First-principles data

We ran HSEsol on TaCo2 [Fd-3m] (remark: doubtful: the cell isn't fully relaxed) and found that its electronic density of states near the Fermi level (within about 0.4 eV) is 0.779 states/eV per atom, its spin polarization around the Fermi energy is -13.10 % and its largest atomic spin magnetic moment is 2.112 μB.

When Hf5WCu2 [Fmmm] is calculated with PBEsol, the electronic density of states near the Fermi level (within about 0.4 eV) is 0.993 states/eV per atom.

We ran PBEsol on zinc incorporated on the gold sublattice (ZnAu) (6-fold site) in LaAu₅ [P6/mmm] (dopant: Zn, 10%) and found that its electronic density of states near the Fermi level (within about 0.4 eV) is 0.580 states/eV per atom.

We ran HSE06 on V substituting for Ru in RuB [P-6m2] (1 in 18) and found that its electronic density of states near the Fermi level (within about 0.4 eV) is 0.256 states/eV per atom.

We ran LDA on Ga substituting for Si in W2Si [Fddd] (1 in 12) and found that its electronic density of states near the Fermi level (within about 0.4 eV) is 0.516 states/eV per atom.

When platinum incorporated on the aluminum sublattice (PtAl) in beta-Mn-type Mo₃Al₂C (dopant: Pt, 6.25%) is calculated with r2SCAN+SOC (remark: doubtful: the cells may differ in a second way, such as a distortion that only some of them made, so their differences needn't come from the stated change), the electronic density of states near the Fermi level (within about 0.4 eV) is 0.596 states/eV per atom.

When Ru₂TaVO₈ [Imm2] is calculated with LDA, the electronic density of states near the Fermi level (within about 0.4 eV) is 0.415 states/eV per atom.

When a neutral C vacancy in Ti3GaC [Cmmm] (30-atom cell) is calculated with HSE06, the electronic density of states near the Fermi level (within about 0.4 eV) is 0.530 states/eV per atom.

We ran PBEsol on CaVB₄ [P6/mmm] and found that its electronic density of states near the Fermi level (within about 0.4 eV) is 0.337 states/eV per atom.

When Pt₅SSe₈Te [P3m1] is calculated with optB88-vdW, the electronic density of states near the Fermi level (within about 0.4 eV) is 0.290 states/eV per atom.

When neutral tin on the selenium site (SnSe) (next to 3 In and 1 Mg) in MgSnIn₄Se₈ [R3m] (supercell size: 28 atoms) is calculated with HSE06, the electronic density of states near the Fermi level (within about 0.4 eV) is 0.225 states/eV per atom.

We ran r2SCAN on YScAg4 [P-1] and found that its electronic density of states near the Fermi level (within about 0.4 eV) is 0.386 states/eV per atom.

When L12 Ni₃Ge is calculated with HISS, the electronic density of states near the Fermi level (within about 0.4 eV) is 0.414 states/eV per atom.

When indium incorporated on the gold sublattice (InAu) in Ni₂AuSe₃ [P-3m1] (1/6 substitution) is calculated with HSE06, the electronic density of states near the Fermi level (within about 0.4 eV) is 0.160 states/eV per atom.

When zinc incorporated on the aluminum sublattice (ZnAl) (site 4 of 4) in WMoPtAl₉ [P312] (1/27 substitution) is calculated with HSE06, the electronic density of states near the Fermi level (within about 0.4 eV) is 0.339 states/eV per atom.

We ran N12-SX on Ti₂MoAl₈Ni [P3m1] and found that its electronic density of states near the Fermi level (within about 0.4 eV) is 0.381 states/eV per atom.

When Zr₂Pd₉Ge [P4/mmm] is calculated with TM, the electronic density of states near the Fermi level (within about 0.4 eV) is 0.224 states/eV per atom.

We ran LDA on arsenic incorporated on the tin sublattice (AsSn) (site 2 of 8) in ordered Sn₀.₅Ge₀.₁₈₇₅Si₀.₃₁₂₅ [Pm] (1/16 substitution) and found that its electronic density of states near the Fermi level (within about 0.4 eV) is 0.186 states/eV per atom.

We ran rev-vdW-DF2+U on Ba₂TiNbO₆ [Fm-3m] (remark: doubtful) and found that its electronic density of states near the Fermi level (within about 0.4 eV) is 0.212 states/eV per atom.

When a neutral In vacancy (site 3 of 3) in In5Sn2Bi4 [P2/m] (33-atom cell) is calculated with PBEsol, the electronic density of states near the Fermi level (within about 0.4 eV) is 0.497 states/eV per atom.

When La₃Ir₂ [R-3] is calculated with rev-vdW-DF2+U+SOC, the electronic density of states near the Fermi level (within about 0.4 eV) is 0.785 states/eV per atom.

When silver incorporated on the zirconium sublattice (AgZr) (8-fold site) in Mn5Si3-type Zr₅Si₃ [P6₃/mcm] (1/20 substitution) is calculated with HSE06, the electronic density of states near the Fermi level (within about 0.4 eV) is 0.403 states/eV per atom.

We ran r2SCAN on Mo substituting for Fe (next to 2 Fe and 6 Si) in Fe2Si [P-3m1] (1 in 24) (remark: doubtful: the cells may be in different spin or electronic states, so their differences needn't come from the stated change) and found that its electronic density of states near the Fermi level (within about 0.4 eV) is 0.673 states/eV per atom, its spin polarization around the Fermi energy is -35.60 % and its total magnetization of the cell is 46.22 μB.

When a neutral native sulfur interstitial (Sᵢ) in In₃GaS₄Te₂ [Cm] (supercell size: 30 atoms) is calculated with PBEsol, the electronic density of states near the Fermi level (within about 0.4 eV) is 0.045 states/eV per atom.